[r2SCAN+rVV10] GeTa₂O₇ [Ibam]: crystallographic density Dx = 6.81 g cm⁻³, decomposition energy ΔEd (compound minus competing phases) = 94 meV atom⁻¹, atomization energy per atom = 6.74 eV atom⁻¹
[r2SCAN+rVV10] CoCu₂GeAs₃ [Imm2]: crystallographic density Dx = 6.32 g cm⁻³, decomposition energy ΔEd (compound minus competing phases) = 258 meV atom⁻¹, atomization energy per atom = 3.70 eV atom⁻¹, DOS(EF) = 0.36 per eV per atom
[r²SCAN] TaWCo₄B₂ [P2₁/m]: crystallographic density Dx = 12.27 g cm⁻³, decomposition energy ΔEd (compound minus competing phases) = 66 meV atom⁻¹, atomization energy per atom = 6.20 eV atom⁻¹, DOS(EF) = 0.47 per eV per atom
[r2SCAN+rVV10] Ta₂NiO₄Se₂ [P2₁/c]: crystallographic density Dx = 8.13 g cm⁻³, decomposition energy ΔEd (compound minus competing phases) = 78 meV atom⁻¹, atomization energy per atom = 6.37 eV atom⁻¹
[r2SCAN+U] SrNiHf₂O₆ [Pm]: crystallographic density Dx = 7.67 g cm⁻³, decomposition energy ΔEd (compound minus competing phases) = 59 meV atom⁻¹
[r2SCAN+rVV10] Hg₃Bi₂P₄ [F222]: crystallographic density Dx = 8.08 g cm⁻³, decomposition energy ΔEd (compound minus competing phases) = 128 meV atom⁻¹, atomization energy per atom = 2.26 eV atom⁻¹, DOS(EF) = 0.15 per eV per atom
[r²SCAN] Sc₂B₃N₅ [Imm2]: crystallographic density Dx = 2.65 g cm⁻³, decomposition energy ΔEd (compound minus competing phases) = 288 meV atom⁻¹, atomization energy per atom = 6.47 eV atom⁻¹
[r2SCAN+rVV10] Ta₂Se₅ [P2₁/m], spin polarization neglected: crystallographic density Dx = 7.85 g cm⁻³, atomization energy per atom = 5.13 eV atom⁻¹, DOS(EF) = 0.191 per eV per atom
[r2SCAN+rVV10] HgAuTe₂ [R3̄m]: crystallographic density Dx = 10.59 g cm⁻³, decomposition energy ΔEd (compound minus competing phases) = 75 meV atom⁻¹, atomization energy per atom = 2.44 eV atom⁻¹, DOS(EF) = 0.51 per eV per atom
[r²SCAN] Ba₅NiO₂ [P1̄]: crystallographic density Dx = 3.57 g cm⁻³, decomposition energy ΔEd (compound minus competing phases) = 102 meV atom⁻¹, atomization energy per atom = 3.86 eV atom⁻¹, DOS(EF) = 0.44 per eV per atom
[r²SCAN] Zn₃GaN₃ [R3m]: crystallographic density Dx = 6.30 g cm⁻³, decomposition energy ΔEd (compound minus competing phases) = 47 meV atom⁻¹, atomization energy per atom = 3.25 eV atom⁻¹, DOS(EF) = 0.00 per eV per atom
[r2SCAN+U] MnTiO₂ [I4₁/amd]: crystallographic density Dx = 5.17 g cm⁻³, decomposition energy ΔEd (compound minus competing phases) = 273 meV atom⁻¹